{"compound": "Mg₂SSe₃Zn₂", "space_group": "Fmm2, no. 42", "system": "1 + 1 superlattice", "method": "r2SCAN meta-GGA", "volume [Å³/atom]": 23.5}
{"compound": "GeIr₄Sc₂Sn", "space_group": "P4/mmm, no. 123", "system": "1 + 1 superlattice", "method": "HSE06 hybrid DFT", "near-Fermi-level density of states (DOS, window half-width ≈ 0.4 eV) [states/eV per atom]": 0.193}
{"compound": "As₂HgMg₂", "space_group": "P3m1, no. 156", "method": "DFT-LDA", "remark": "doubtful: it includes the strain energy of another functional's geometry", "heat of formation [eV/atom]": -0.37}
{"compound": "tetragonal perovskite barium titanate", "method": "HSE06 hybrid DFT", "R(589 nm) [%]": 14.38, "refractive index at a wavelength of 589 nm": 2.222, "k at 589 nm": 0.000, "refractive index at a wavelength of 193 nm": 1.867, "k at 193 nm": 1.573, "experiment": "refractive index 2.4 (average index)"}
{"compound": "SrO", "space_group": "P63/mmc", "method": "DFT (PBEsol)", "Hill-averaged shear modulus G_H [GPa]": 48.27, "Young's modulus E in the Hill approximation [GPa]": 122.9, "elastic stiffness c11 [GPa]": 154.3, "elastic stiffness c12 [GPa]": 68.62, "elastic stiffness c13 [GPa]": 33.34, "elastic stiffness c33 [GPa]": 235.3, "experiment": "SrO (Fm-3m): shear modulus 58.7 GPa (300 K, Hill average of single-crystal elastic constants); SrO (cubic, Fm-3m): Young's modulus 143 GPa (polycrystal, 293 K, isotropic average from single-crystal data)"}
{"compound": "Sc₂SeTe", "space_group": "R3m, no. 160", "method": "HLE17", "near-Fermi-level density of states (DOS, window half-width ≈ 0.4 eV) [states/eV per atom]": 0.666}
{"compound": "CuNiPdTa", "space_group": "P2₁/m, no. 11", "system": "1 + 1 superlattice", "method": "PET-OMat-S (machine-learned potential)", "bulk modulus B_0 [GPa]": 193}
{"compound": "AgHgAl2O4", "space_group": "P-6m2", "method": "DFT (PBEsol)", "heat of formation [eV/atom]": -2.00}
{"compound": "B₃CoTi", "space_group": "Cmcm, no. 63", "method": "rVV10", "near-Fermi-level density of states (DOS, window half-width ≈ 0.4 eV) [states/eV per atom]": 0.299}
{"compound": "KBaP", "space_group": "F-43m", "method": "HSE06 hybrid DFT", "heat of formation [eV/atom]": -0.78}
{"compound": "VSi₂ (vanadium disilicide)", "space_group": "I4/mmm, no. 139", "method": "WC", "near-Fermi-level density of states (DOS, window half-width ≈ 0.4 eV) [states/eV per atom]": 0.426}
{"compound": "CoFe₄NiPt₆", "space_group": "P4/mmm, no. 123", "system": "1 + 1 superlattice", "method": "AM05", "net magnetic moment μ [Bohr magnetons per atom]": 1.36}